First-principles data

compound  system  theory  remark  log10 of the summed rate of all one-step unimolecular decomposition pathways in s⁻¹ at 100 °C  log10 of the summed rate of all one-step unimolecular decomposition pathways in s⁻¹ at 200 °C  log10 of the summed rate of all one-step unimolecular decomposition pathways in s⁻¹ at 300 °C  log10 of the summed rate of all one-step unimolecular decomposition pathways in s⁻¹ at 400 °C  temperature giving a total first-order rate constant of 0.01 s⁻¹ for one-step unimolecular decomposition [°C]
gaseous Al(CH3CH(CH2)CH3)2(dmap)  10 Pa in 100 Pa of N2, dmap: 1-dimethylamino-2-propoxide  unimolecular rate theory on PBE0-D3(BJ)  the same calculation in ωB97M-V missed its lab check on main-group rates  -10.8  -5.7  -2.4  -0.1  315